First-principles data

compound; case; functional; remark; result
bare Mo(110) slab; one impact of a neutral 50 eV Ar atom, polar angle of incidence 55°, impact parameters of 1.28 Å and 1.59 Å with respect to two first-layer Mo atoms, surface temperature 0 K, evaluated when the force on the projectile peaks; r2SCAN molecular dynamics; one trajectory, not a mean; "force on the projectile 44.7 eV/Å; distance from the projectile to the nearest Mo atom 1.63 Å; depth of the projectile (below the host's highest atom, negative above it) -1.48 Å; kinetic energy of the projectile 35.51 eV"
Mn-for-Co substitution at the coincidence-site-lattice interface of CoSi2(111) (Si-terminated) and TaN(0001) (WC-type, Ta-terminated); one solute atom per 0.86 nm², with TaN strained -2.2% and -2.2% to fit a 7:12 surface-cell match at 10.9° rotation; RPBE; "not checked against measurements; an idealized interface, with no sites tried inside the TaN"; segregation energy from a substitutional site in bulk CoSi2 (negative if bound) (most stable site) -0.74 eV
nitrogen dangling bond with two Si neighbours and one Ga neighbour plus an added F atom, near the interface of Si3N4 grown on the polar faces of Al0.25Ga0.75N; 1.3 Å into the a-Si3N4 layer from interface 1 with the (0001) metal face of Al0.25Ga0.75N; HSE06; "one site in one model; the passivant doesn't stay bonded at the defect; the defect moves or rebonds away from this site"; "net spin moment (charge state -1) 1 μB; length of the F atom's shortest bond, to Al (charge state -1) 1.871 Å; intrinsic atomic orbital (IAO) charge of the F atom (charge state -1) -0.53 e; largest Hirshfeld spin of one atom, on N (charge state -1) 0.49 μB"
amorphous ternary oxide containing gallium and zinc in a mole ratio of 1 to 5; "O atom (bonded to 4 Zn; 3.34 Å from the defect) at an O vacancy holding two H (charge 0; as two H on metals; the missing O was bonded to 4 Zn; nearest metals Zn at 1.6 Å, Zn at 2.1 Å, Zn at 2.1 Å, Zn at 2.7 Å and Zn at 3.5 Å)"; LAK on r2SCAN geometries; "such values missed their lab check; a learned potential made the glass; includes a lasting rearrangement of the glass"; quadrupole coupling C_Q of ¹⁷O -1.74 MHz